Calculated properties

With r2SCAN+U, we obtain for CoBaCsF$_{6}$ [F-43m] an atomic volume of 16 Å3/atom.
Calculations on AlBaBO$_{4}$ [R3] with HSE yield an atomic volume of 13 Å3/atom.